Calculated properties

## SiH₃CH₃ adsorbed on Co/Si-terminated CoSi(100) precovered with 1.9 (EtCp) per nm², 1.56 nm² cell
rev-vdW-DF2 results
remark: this method missed its lab check on clean surfaces; it may split as it lands; the clean surface's cell may differ in width
ΔΔE_ads vs. clean surface (positive = weaker binding): 0.06 eV

## OOH on PF₃-precovered Ru(0001) (2.9 PF₃/nm²), 1.02 nm² cell
RPBE//rev-vdW-DF2 results
remark: the same calculation in rev-vdW-DF2 missed its lab check on clean surfaces; an adsorbed state may be short-lived; a bond is so stretched that an adsorbate may be little more than its pieces; includes a transfer of charge that depends on the cell, and is probably overstated
ΔΔE_ads vs. clean surface (positive = weaker binding): 0.09 eV